DFT results

We ran PBEsol ΔSCF on r2SCAN+rVV10 geometries on an O atom (bonded to C and Hf; one of 3 alike) of intact adsorbed Hf(OMe)4 on amorphous SiO2 surface at a coverage of 4.1 Si-CH3 groups per nm² (coverage = 0.69/nm2) (remark: its lab check passed, but had no case like this; one small patch, and a learned potential made the glass) and found that its O 1s XPS peak position on a binding-energy scale zeroed at the adsorbate-free surface's vacuum level and calibrated with one measured line is 536.54 eV and its binding energy offset of the oxygen 1s photoemission peak from the substrate's own peak is -0.76 eV.
We ran hybrid DFT (HSE06) on oxygen interstitial (O_i) in low-density amorphous InGaZnO4, density 5.24 g/cc (site forming a peroxide in charge state 0, one O bonded to two Ga (1.94 and 1.97 Å), the other to Zn (1.97 Å) and In (2.34 Å)) (remark: a learned potential made the glass; not checked against measurements, and a related check on crystals missed; the RPA puts such levels lower in energy; one site in one model; includes a lasting rearrangement of the glass) and found that its (0/2-) charge transition level below the CBM is 0.89 eV.